Computed values

WReS$_2$Te$_2$ (#8)
functional: PET-OMat-S (machine-learned potential)
remark: doubtful: it includes the strain energy of another functional's geometry
formation energy: -0.3 eV atom⁻¹

Zr$_2$VN$_2$ (#12)
functional: r2SCAN+rVV10
remark: doubtful: it includes the strain energy of another functional's geometry
formation energy: -1.6 eV atom⁻¹

NaAuSe$_2$ (#14)
functional: MACE-MPA-0 (machine-learned potential)
formation energy: -0.5 eV atom⁻¹

SrY$_4$In$_5$ (#123)
functional: r2SCAN
formation energy: -0.6 eV atom⁻¹

bixbyite In$_2$O$_3$
functional: PBEsol
formation energy: -1.6 eV atom⁻¹
measured: formation enthalpy = -930.9 kJ/mol (298 K)

BaPdCl$_4$ (#60)
functional: PBEsol
formation energy: -1.6 eV atom⁻¹

Sc$_3$Ir$_2$Zn (#123)
functional: r2SCAN+D3(BJ)-ATM
formation energy: -0.9 eV atom⁻¹

Ru2OsP12 (P1)
functional: PET-OMAD-S (machine-learned potential)
formation energy: -0.5 eV atom⁻¹